First-principles data

Crystal, Case, Method, Remark, Result
"one Zr atom on an ideal, vacancy-free GaSe ML membrane (freestanding)", at the saddle point for penetration through the sheet, r²SCAN+rVV10, -, "atom–sheet distance, measured from the sheet's mid-plane 0.34 Å; Bader charge on the Zr atom 1.36 e; Hirshfeld magnetic moment of Zr 0.00 μ_B; net magnetic moment (spin) 0.0 μ_B; shortest Zr–Se distance d_min 2.51 Å; shortest Zr–Ga distance d_min 2.62 Å"
Pt on free-standing pristine 1L 1H-WSe2 under +6% biaxial strain (tensile), at the minimum-energy position, r²SCAN+rVV10, -, "atom–sheet distance, measured from the sheet's mid-plane 0.00 Å; Bader charge on the Pt atom -0.28 e; Hirshfeld magnetic moment of Pt 0.01 μ_B; net magnetic moment (spin) 0.0 μ_B; shortest Pt–Se distance d_min 2.43 Å; shortest Pt–W distance d_min 2.58 Å"
one Cl atom on free-standing monolayer h-BN with a four-atom hole (one N and its three neighbours) whose 6 rim atoms are replaced by O, at a site away from the opening, r²SCAN+rVV10, -, distance along the surface normal from the sheet mid-plane 2.56 Å; distance to the defect center projected onto the sheet plane 4.94 Å; shortest distance between the guest Cl and the N atoms of the sheet 2.54 Å
one C atom on free-standing graphene with a divacancy whose 4 rim atoms are replaced by N and O in turn, at a site where it displaces an atom of the sheet, r²SCAN+rVV10, bonds of the sheet break open, distance along the surface normal from the sheet mid-plane 0.34 Å; distance to the defect center projected onto the sheet plane 1.96 Å; shortest distance between the guest C and the O atoms of the sheet 1.23 Å; shortest distance from the guest C to the sheet's C 1.47 Å
lone Si atom on free-standing monolayer h-BN with a four-atom defect hole consisting of one B site and its three neighbouring sites, at its landing spot on the sheet, r²SCAN+rVV10, bonds of the sheet break open, distance along the surface normal from the sheet mid-plane 1.56 Å; Si Bader charge 0.99 e; magnetic moment of Si inside the projector-augmented-wave sphere 0.00 μ_B; shortest distance between the guest Si and the B atoms of the sheet 1.99 Å; largest shift in position of a sheet atom 0.62 Å; net spin moment 0.00 μ_B